Simulation summary

When an In atom (bonded to 5 O; 3.80 Å from the defect) at interstitial H (charge +1; as a hydroxyl; nearest metals In at 2.6 Å, In at 2.8 Å, Ga at 2.8 Å, In at 2.9 Å and Ga at 3.1 Å) in amorphous In-Ga-Zn oxide (In:Ga:Zn = 2:1:1) is calculated with LAK on r²SCAN geometries (remark: such values missed their lab check, which had only other elements; a learned potential made the glass), the ¹¹⁵In NMR quadrupolar coupling parameter C_Q is 280 MHz.
We ran scalar-relativistic LDA on an isolated pair of neutral Ca and Re atoms (lowest electronic state found, relative to the separate atoms) (remark: not checked against measurements) and found that its interatomic potential at 0.7 Å is 626.7 eV, its interatomic potential at 0.8 Å is 368.2 eV and its interatomic potential at 0.9 Å is 220.8 eV.